compound & space group & case & theory & remark & result \\
\hline
tetragonal TiPtSiP & P4/nmm, no. 129 & - & optB88-vdW & - & density of states within about 0.2 eV of the Fermi level 0.475 states/eV per atom \\
trigonal ordered Al$_{0.75}$Ga$_{0.25}$As & P3m1, no. 156 & - & GFN1-xTB (tight binding) & - & shear modulus (Hill average) 28.63 GPa; Young's modulus (Hill average) 74.84 GPa; elastic constant C11 105.6 GPa; elastic constant C12 50.09 GPa; elastic constant C13 35.05 GPa; elastic constant C33 129.7 GPa \\
rhombohedral CdCl$_2$ & R$\bar{3}$m, no. 166 & [1$\bar{1}$00]–[0001] shear strain: +1.5% & r2SCAN+D3(BJ) & without LO-TO splitting & top optical phonon 234 cm⁻¹ \\
rhombohedral MnMgSe$_2$ & R3m, no. 160 & - & DFT-PBE & not the ground state & hole mass (harmonic mean over directions) 0.324 m_e; largest spin moment on one atom 4.244 μB \\
cubic perovskite cesium cadmium fluoride & - & +1% biaxial strain in the (001) plane & SevenNet-0 (machine-learned potential) & - & lowest optical phonon at the zone centre (negative if imaginary) 68.00 cm⁻¹ \\
trigonal Ga$_2$PCl & P3m1, no. 156 & - & DFT (LDA) & - & density of states within about 0.4 eV of the Fermi level 0.160 states/eV per atom \\
Ag3Cd & Pnnm & +1% biaxial strain in the (100) plane & PW91 & - & calculated band gap 0.0 eV \\
HfSeTe & - & nanosheet, biaxially strained in plane by +4.8% & RPBE & doubtful & electron affinity 4.4 eV \\
MoReSe4 & P-6m2 & at 4.5 GPa & DFT-PBE & - & calculated band gap 0.0 eV \\
In5GaAsP2Sb3 & Pm & +1.8% shear strain between [010] and [001] & MACE-MPA-0+D3(BJ) (machine-learned potential) & - & energy relative to the unstrained cell 0.537 meV/atom; shear stress 0.322 GPa \\
hexagonal Sc$_2$AgTiN$_4$ & P$\bar{6}$m2, no. 187 & (0001) in-plane biaxial strain of -1% & DFT-PBEsol & - & density of states within about 0.2 eV of the Fermi level 0.167 states/eV per atom; energy relative to the unstrained cell 2.887 meV/atom; mean in-plane stress, positive in tension -3.519 GPa \\
NaLi3H4 & Pmmm & +1.5% biaxial strain in the (100) plane & DFT-PBE & - & longest distance from Li to its first shell of neighbours 2.214 Å; strain normal to the (100) plane -0.256 % \\